DFT results

Q: What does r2SCAN meta-GGA give for a neutral Se vacancy in orthorhombic CuAsSe (No. 60) (8d (0.17, 0.48, 0.68), Se-rich chemical potentials)?
A: The formation energy E_f is 1.90 eV.